Calculated properties

We ran HSE06 hybrid DFT on a 2D sheet of SnGeSTe (No. 6) (number of layers: 1) (remark: doubtful) and found that its electron affinity is 4.15 eV.